{"compound": "La₂O₂(O₂)", "space_group": "C2/m", "system": "(111̄) surface plane, O-terminated, with O and La beneath, from the bulk band edges", "method": "DFT (r2SCAN)", "ionization potential (IP) [eV]": 5.32}
{"compound": "BaSr(O₂)₂ (001) surface", "space_group": "C2/m", "system": "SrO₂-terminated, with O beneath, from the bulk band edges", "method": "DFT (r2SCAN)", "ionization potential (IP) [eV]": 3.64}
{"compound": "BiSeBr (101) surface", "space_group": "Pnma", "system": "Br-terminated, with Br and Bi beneath", "method": "r²SCAN+rVV10", "surface energy σ [J m⁻²]": 0.23}
{"compound": "YCo₀.₂₅V₀.₇₅O₃", "space_group": "Pnma", "system": "chemically disordered alloy", "method": "r²SCAN+U", "heat of mixing [meV/atom]": -31.8, "solid-solution interaction parameter W [eV per shared site]": -0.847, "net spin magnetic moment per atom [Bohr magnetons per atom]": 0.37, "mass density [g/cm³]": 5.63, "relative excess volume V^E/V_Vegard [%]": 1.6}
{"compound": "RbY(SeO₃)Cl₂ (011) surface", "space_group": "P1̄", "system": "Cl-terminated, with O beneath", "method": "DFT (r2SCAN)", "theoretical band gap energy at the crystal face [eV]": 4.68}
{"compound": "Ir₀.₇₅Bi₁.₂₅Te₃", "space_group": "R3̄m", "system": "chemically disordered alloy", "method": "r²SCAN+rVV10", "volume per atom [A^3/atom]": 30.8}
{"compound": "Ca₀.₆₂₅Y₀.₃₇₅TiO₃", "space_group": "Pnma", "system": "chemically disordered alloy", "method": "r²SCAN+U", "mean absolute spin magnetic moment within Ti atomic spheres [μ_B]": 0.27}
{"compound": "CrVMoO₇ (010) surface", "space_group": "P1̄", "system": "O-terminated, with CrO₂ beneath", "method": "r²SCAN+U", "outward shift δz of outer O atoms with respect to mid-slab [angstrom]": -0.15}
{"compound": "Ni₉O₁₀ (11̄1) surface", "space_group": "P1̄", "system": "O-terminated, with Ni, O, Ni, O and Ni beneath", "method": "r²SCAN+U", "occupied surface-state energy relative to the VBM [eV]": 0.20, "mean tensile surface stress (τ11 + τ22)/2 [N/m]": 1.8}
{"compound": "ZnBe₃Te₄ (110) surface", "space_group": "P4̄3m", "system": "Be₂Te₂-terminated, with ZnBeTe₂ beneath, from the bulk band edges", "method": "hybrid DFT (HSE06)", "ionization potential (IP) [eV]": 5.70}
{"compound": "C₄H₄CaO₆", "space_group": "C2/c", "system": "hydrogen vacancy, 8f site at (0.23, 0.22, 0.89)", "method": "hybrid DFT (HSE06)", "transition level ε(0/+) measured from the VBM [eV]": 2.60, "transition level ε(0/+) measured down from the CBM [eV]": 3.71, "transition level ε(−/0) measured from the VBM [eV]": 3.76, "transition level ε(−/0) measured down from the CBM [eV]": 2.55}
{"compound": "beta-Al₂TiO₅", "system": "magnesium at the aluminum position", "method": "r²SCAN with HSE06 band edges", "emission FWHM at room temperature for electron capture in charge state 0 [eV]": 0.82}
{"compound": "fluorite-type SrCl₂", "system": "V(Cl) migration, +1 charge state", "method": "CCSD(T) embedded in RPA+", "barrier height for a single migration step of 3.50 Å (shortest jump length) [eV]": 0.22}
{"compound": "Ag₃Sn₂Si₃P₆", "space_group": "I4̄3m", "system": "tin vacancy, growth conditions most conducive to defect formation", "method": "r²SCAN with HSE06 band edges", "remark": "further charges may be stable", "E_form at the VBM (q = 0) [eV]": 0.57, "E_form at the VBM (q = -1) [eV]": 0.59, "E_form at the VBM (q = -2) [eV]": 0.69}
{"compound": "InGaAlSb3", "space_group": "Imm2", "system": "Tm on In's site, in the growth that favours it most", "method": "r²SCAN+rVV10 with HSE06 band edges", "E_form (EF at midgap) [eV]": 1.85}
{"compound": "Sr₂Mn(PO₄)(P₂O₇)", "space_group": "P2₁/c", "system": "(010) surface plane, terminated by Sr (out of SrMnPO₃), with O, O (out of PO₃), O, PO₂ (out of PO₃), MnPO (out of SrMnPO) and 2 O beneath", "method": "r²SCAN+U", "μ_loc (topmost Mn atoms) [μ_B]": 3.33}
{"compound": "CaReO4Cl·2H2O", "space_group": "Cmcm", "system": "(110) surface, ending in O over Cl, from the bulk band edges", "method": "DFT (r2SCAN)", "electron affinity [eV]": 4.17}
{"compound": "MgPTe₃", "space_group": "C2/m", "method": "r²SCAN+rVV10", "layer exfoliation energy [meV/Å²]": 15.4, "exfoliation energy [meV/atom]": 65, "exfoliation energy for a more favorable stacking order [meV/Å²]": 16.2, "monolayer ionization energy [eV]": 5.54}
{"compound": "Y₆WO₁₂", "space_group": "R3̄", "system": "W–Y antisite pair, charge: 0", "method": "DFT (r2SCAN)", "swap energy ΔE_swap for two nearby atoms [eV]": 2.01}
{"compound": "CsTa₃O₆(SeO₃)₂ (0001) surface", "space_group": "P3̄m1", "system": "terminated by half a layer of Cs, with 3 O beneath", "method": "DFT (r2SCAN)", "outward shift δz of outer Cs atoms with respect to mid-slab [angstrom]": -0.45}
{"compound": "chalcopyrite ZnGeAs₂", "space_group": "I4̄2d", "system": "vanadium at the zinc position", "method": "r²SCAN with HSE06 band edges", "ZPL (h⁺ capture at q = 0) [eV]": 0.62, "lattice reorganization energy λ (h⁺ capture, initial q = 0) [eV]": 0.16, "mean phonon energy of the q → q + 1 hole-capture transition with q = 0 [meV]": 19, "lower-bound estimate of the Huang–Rhys parameter S for hole trapping in charge state 0": 8.8, "classical energy barrier for hole capture by multiphonon emission at charge 0 [eV]": 0.31, "peak emission energy Eem for hole capture at charge 0 (if radiative) [eV]": 0.45}
{"compound": "CaRu2Al10", "space_group": "Cmcm", "system": "(111) surface, ending in half a plane of Ru over Al", "method": "DFT (r2SCAN)", "E_vac − EF [eV]": 4.00}
{"compound": "C14 YMg2", "space_group": "P63/mmc", "system": "(0001) surface, ending in 3 Mg over Y", "method": "DFT (r2SCAN)", "E_vac − EF [eV]": 3.84}
{"compound": "RbLi₆(BO₃)₂F (010) surface", "space_group": "Pnma", "system": "Li-terminated, with O beneath, from the bulk band edges", "method": "hybrid DFT (HSE06)", "ionization potential (IP) [eV]": 6.06}
{"compound": "Cs₂Sn(NH₂)₆", "space_group": "P3̄", "system": "aluminum at the tin position", "method": "r²SCAN+rVV10 with HSE06 band edges", "transition level ε(−/0) measured from the VBM [eV]": 2.39, "transition level ε(−/0) measured down from the CBM [eV]": 1.86}
{"compound": "MgZrN2", "space_group": "I41/amd", "system": "interstitial N", "method": "r²SCAN with HSE06 band edges", "remark": "further charges may be stable", "ZPL (h⁺ capture at q = 0) [eV]": 0.81, "lattice reorganization energy λ (h⁺ capture, initial q = 0) [eV]": 0.59, "mean phonon energy of the q → q + 1 hole-capture transition with q = 0 [meV]": 69, "lower-bound estimate of the Huang–Rhys parameter S for hole trapping in charge state 0": 8.6, "classical energy barrier for hole capture by multiphonon emission at charge 0 [eV]": 0.02}
{"compound": "Nb₆Sn₅ (013) surface", "space_group": "Immm", "system": "terminated by 2 Sn, with Nb beneath", "method": "DFT (r2SCAN)", "E_vac − EF [eV]": 4.46}
{"compound": "BeSiAsP", "space_group": "I212121", "method": "DFT (r2SCAN)", "E above hull [meV/atom]": 8, "cohesion energy [eV/atom]": 4.05, "mass density [g/cm³]": 3.34}
{"compound": "Bi₂NiMnO₆", "space_group": "C2/c", "method": "r²SCAN+U", "volume per atom [A^3/atom]": 11.7}
{"compound": "Y₀.₂₅Sc₀.₇₅VO₄", "space_group": "I4₁/amd", "system": "chemically disordered alloy", "method": "hybrid DFT (HSE06)", "theoretical band gap [eV]": 4.22}
{"compound": "ZrCuSiAs-type LaZnAsO", "space_group": "P4/nmm", "system": "C on As's site, in the growth that favours it most", "method": "r²SCAN with HSE06 band edges", "remark": "further charges may be stable", "E_form at the VBM (q = 0) [eV]": 2.87, "E_form at the VBM (q = -1) [eV]": 3.16}
{"compound": "ScF₃", "space_group": "Pm3̄m", "system": "magnesium at the scandium position", "method": "r²SCAN with HSE06 band edges", "remark": "further charges may be stable", "ZPL energy for electron capture by the 0 charge state [eV]": 6.06, "E_rel (e⁻ capture at q = 0) [eV]": 2.29, "average vibrational quantum for electron capture by a centre of charge 0 [meV]": 45, "lower limit of the Huang-Rhys parameter for electron capture at q = 0": 51.3, "classical activation energy for non-radiative electron capture by a centre of charge 0 [eV]": 1.55, "emission peak energy for radiative electron capture in charge state 0 [eV]": 3.77}